amorphous InGaZnO4, Ga atom (neighbours O at 1.89, 1.90, 1.95, 2.02 and 2.03 Å; nearest metal Zn at 2.86 Å; 3.19 Å from the defect) at interstitial H (charge +1; as a hydroxyl; nearest metals Ga at 2.6 Å, In at 2.6 Å, Zn at 2.6 Å, Zn at 2.9 Å and Ga at 3.2 Å); HSE06 ΔSCF on r2SCAN geometries (remark: not checked against measurements; a learned potential made the glass; includes a lasting rearrangement of the glass; without the cell's charged background, about 0.2 eV higher per unit of positive charge); Ga 2p XPS binding energy shift vs. the mean over Ga atoms in the defect-free film -0.12 eV
pseudomorphic Au film on Ir(110), film thickness 1 ML; r2SCAN+rVV10; workfunction 5.26 eV; shortest interfacial bond length to substrate Ir 2.81 Å; Bader charge per atom in the first layer -0.10 e; absolute Hirshfeld spin moment per atom of the top layer 0.00 μ_B; d-band center of the topmost atomic layer (EF = 0) -3.65 eV